Calculated properties

r2SCAN+rVV10 run on adsorbate-free (0001) surface of the α polymorph of Al2O3, band of the symmetric C-H stretch of CH3 bonded to Si (3 modes per cell) at the reacting site after the step SiMe3(NMe2) → SiMe3* + NMe2*, 1.4 nm² cell (remark: the product may have lower forms) finished: mean length of the stretching bonds = 1.095 Å, Cartesian force constant between the bond's two atoms (along the bond) = 29.8 eV/Å²
r2SCAN+rVV10 run on bare Ru(0001) surface, band of the B-F stretch of F bonded to B (one mode per cell) at the reacting site before the step F* + BF2* → BF3 (earlier: BF3 dissociates at its bond to F), 1.0 nm² cell finished: mean length of the stretching bonds = 1.319 Å, Cartesian force constant between the bond's two atoms (along the bond) = 34.2 eV/Å²
DFT-PBEsol run on Ge(100)-(2×1), with one OH and one H on each dimer, and every OH on the same side of the row, band of the Hf-O stretch of O bonded to Ge and Hf (mixed with the Ge-O stretch of O bonded to Ge and Hf; one mode per cell) at the reacting site after the step O-H* + HfCl4 → O-HfCl3* + HCl, 1.3 nm² cell (remark: the product may have lower forms) finished: mean length of the stretching bonds = 1.904 Å
rev-vdW-DF2 run on (0001) face of beta-Si3N4 carrying 6.0 NH2 sites and 6.0 NH sites per nm², band of the C-C stretch of CH bonded to two C and Hf (mixed with the skeletal bend at Hf bonded to five C and three N; the lower in wavenumber of 2 such; one mode per cell) at the reacting site after the step N-H* + HfCp(NMe2)3 → N-Hf(C5H5)(NMe2)2* + HNMe2, 1.5 nm² cell (remark: the product may have lower forms) finished: mean length of the stretching bonds = 1.420 Å
r2SCAN+rVV10 run on α-cristobalite SiO2(101) with a single-silanol density of 4.9 nm⁻², band of the Hf-O stretch of OH bonded to Hf (mixed with the motion of the slab's own bonds; the highest in wavenumber of 3 such; one mode per cell) at the reacting site before the step Hf-O-H* + HfCl4 → Hf-O-HfCl3* + HCl (earlier: HfCl4 binds at O-H and loses Cl as HCl, then H2O replaces the grafted group's Cl with OH, releasing HCl (three times)), 1.6 nm² cell finished: mean length of the stretching bonds = 1.916 Å, Cartesian force constant between the bond's two atoms (along the bond) = 25.2 eV/Å²
r2SCAN+rVV10 run on Si(001)-2×1 with all other surface sites capped by Cl, band of the symmetric As-Cl stretch of Cl bonded to As (one mode per cell) at the reacting site after the step AsCl3(g) → AsCl2* + Cl* (at the two atoms of one dimer (bare Si and bare Si)), 2.4 nm² cell (remark: the product may have lower forms) finished: mean length of the stretching bonds = 2.182 Å, Cartesian force constant between the bond's two atoms (along the bond) = 12.3 eV/Å²
rev-vdW-DF2 run on hydrogen-terminated Si0.5Ge0.5(100) (2×1 reconstruction, one hydrogen atom at each end of every dimer), band of the Si-H stretch of SiH bonded to two Ge and Si (one mode per cell) at the reacting site after the step Si-H* + Hf(NMe2)4 → Si-Hf(NMe2)3* + HNMe2, 1.2 nm² cell (remark: one random arrangement of the alloy; the product may have lower forms) finished: mean length of the stretching bonds = 1.509 Å
DFT-PBEsol run on (0001) surface of AlN with three quarters of the outermost aluminum atoms bonded to NH2 and the remainder to NH3, band of the N-H stretch of hydrogen-bonded NH3 bonded to Al (the higher in wavenumber of 2 such; 3 modes per cell), 1.0 nm² cell (remark: the slab has an unscreened polarization field) finished: mean length of the stretching bonds = 1.045 Å
r2SCAN+rVV10 run on H-covered 4H-SiC(0001) with bilayer steps, band of the C-H stretch of CH bonded to three Si (one mode per cell) at the reacting site before the step H* + H* → H2(g) (at an atom of a step's edge and the lower terrace's nearest (C-H and Si-H); with very narrow terraces), 2.6 nm² cell finished: mean length of the stretching bonds = 1.101 Å, Cartesian force constant between the bond's two atoms (along the bond) = 29.2 eV/Å²
rev-vdW-DF2 run on clean Si0.25Ge0.75(001)-2×1, band of the Si-H stretch of SiH bonded to two Ge and Si (one mode per cell) at the reacting site after the step Si2H6(g) → Si2H5* + H* (at the two atoms of one dimer (bare Si and bare Si)), 2.5 nm² cell (remark: the product may have lower forms) finished: mean length of the stretching bonds = 1.508 Å
DFT-PBEsol run on a-InGaZnO4 surface at a coverage of 6.9 OH/nm², band of the O-H stretch of OH bonded to two Zn (the higher in wavenumber of 2 such; one mode per cell), 1.2 nm² cell (remark: one small patch, and a learned potential made the glass) finished: mean length of the stretching bonds = 0.971 Å